First-principles data

rev-vdW-DF2 predicts that SrWON2 (Amm2) has a density ρ of 8.00 g/cm3 and an E_hull (compound itself excluded from the hull) of 61 meV atom⁻¹. Ziman's formula (on r²SCAN's electron-phonon coupling, with PBEsol's spin-orbit correction) predicts that Lu3BiSb2 (P-3m1) (spin-orbit: if heavy) has a (1/ρ)(dρ/dT) of the phonon-limited resistivity at 300 K in r2SCAN with any SOC correction of 0.350 % per K. PBEsol gives Ta4Ru3 (R-3m) an atomic volume of 15.8 Å³/atom. phonons alone in r²SCAN, at 300 K gives SrLa2Si2S2 (R-3m) (spin-orbit: if heavy) a phonon contribution to the electrical resistivity at 300 K at the r2SCAN level, with any spin-orbit coupling (SOC) correction included of 34.31 micro-ohm cm and a r2SCAN electron mean free path at 300 K, including any spin-orbit correction of 8.8 nm. AMSET without the carriers' screening of phonons (r²SCAN's bands fitted to HSE06's, with spin-orbit coupling) predicts that K4ZnGa12P10 (I-43m) (temperature: 900, bands: hse06, carriers: electrons, doping: 19) has an AMSET thermopower at n = 10¹⁹ cm⁻³ and T = 900 K of -438 μV K⁻¹, an n-type PF_max at 900 K calculated with AMSET of 39.3 μW/(cm K²), a maximum n-type power factor along the best axis at 900 K (AMSET) of 39.3 μW/(cm K²), an AMSET n-type PF_best/PF_worst at 900 K and the optimal doping for the best axis of 1.0 and a peak n-type ZT at 900 K with an assumed lattice thermal conductivity of 1.64. HSE06 gives AgGaO2 (Pna21) a net magnetic moment μ of 0.00 μB per atom. r2SCAN gives Ag2ZnSiO4 (Pc) a ΔE_f of -1.60 eV atom⁻¹. r2SCAN gives a (111)-oriented surface of Ru3Ge4Sb3 (Im-3m) a surface formation energy of 0.92 J/m². r2SCAN gives ErHg2In (Fm-3m) a r2SCAN electron-phonon resistivity at 300 K in the lowest-resistivity direction of 28.06 micro-ohm cm, a ratio of the largest to the smallest principal resistivity calculated with r2SCAN of 1.00, a phonon-limited resistivity at 77 K from the Ziman formula (r2SCAN) of 6.61 micro-ohm cm, a phonon-limited (1/ρ)(dρ/dT) at T = 300 K from r2SCAN of 0.338 % per K, a Drude relaxation time at 300 K (r2SCAN) of 9.7 fs and a ħω_p (r²SCAN) of 4.24 eV. r²SCAN+rVV10 predicts that Ta3N2 (P63/mmc) has a density ρ of 15.48 g/cm3, an E_hull (compound itself excluded from the hull) of 143 meV atom⁻¹, an atomisation energy per atom of 8.01 eV atom⁻¹ and a Fermi-level density of states of 0.26 per eV per atom. Boltzmann equation in r²SCAN gives RbLaSiO4 (P212121) (temperature: 300) an orientationally averaged κ_lat at 300 K from r2SCAN of 2.07 W/mK, a lattice contribution to the thermal conductivity along the least conducting axis at 300 K, calculated by solving the BTE with the r²SCAN functional of 1.85 W/mK, a ratio of maximum to minimum directional lattice thermal conductivity at 300 K from the Boltzmann transport equation with the r2SCAN functional of 1.27, a mean fractional phonon linewidth at T = 300 K from r²SCAN Boltzmann transport calculations of 2.20 % and a fraction of the phonon thermal conductivity carried by interband tunneling at 300 K (r2SCAN BTE) of 15.00 %. r2SCAN predicts that WB3 (P-3m1) has a density ρ of 10.28 g/cm3, an E_hull (compound itself excluded from the hull) of 19 meV atom⁻¹, an atomisation energy per atom of 6.91 eV atom⁻¹ and a Fermi-level density of states of 0.08 per eV per atom. Boltzmann transport at a constant relaxation time (r²SCAN's bands fitted to HSE06's, with spin-orbit coupling) gives CdAs2 (I4122) (temperature: 900, bands: hse06, doping: 19) a p-type Seebeck coefficient S (10¹⁹ cm⁻³, 900 K, CRTA) of 482 μV K⁻¹, a conductivity mass of holes (p = 10¹⁹ cm⁻³, T = 900 K) of 0.67 mₑ, a complexity factor at 900 K under 10¹⁹ cm⁻³ hole doping of 3.1, a p-type PF_max (900 K, τ = 10 fs) of 51.6 μW/(cm K²), a p-type PF_max (best axis, 900 K, τ = 10 fs) of 68.1 μW/(cm K²) and a peak σS² along the most favourable axis relative to σS² along the least favourable axis at equal p-type doping (900 K) of 1.6. r2SCAN predicts that a (011)-oriented surface of NdAc3Be4O10 (P1) has a surface formation energy of 1.20 J/m². Boltzmann equation in PET-MAD, on a structure that the potential relaxed and DFT didn't predicts that LiCu2VSe4 (P-42m) (temperature: 300) has a fractional contribution of the wave-like channel to κ_ph at T = 300 K from the BTE using a machine-learning potential (MLP) of 1.03 %, a 4ph share of the total scattering rate of heat-carrying phonons at 300 K (phonon BTE with an ML potential) of 18.2 %, a κ-weighted median phonon MFP (MLIP, BTE, 300 K) of 63.5 nm, an a-axis lattice thermal conductivity at 300 K (BTE, machine-learned potential) of 7.02 W/mK, a lattice contribution to the thermal conductivity along b at 300 K (Boltzmann transport, ML interatomic potential) of 7.02 W/mK and a c-axis lattice thermal conductivity at 300 K from the Boltzmann transport equation with a machine-learned potential of 2.22 W/mK. r²SCAN+rVV10 predicts that LiGaSb4 (F222) has a shear modulus μ of 14 GPa and a Young's modulus E of 37 GPa.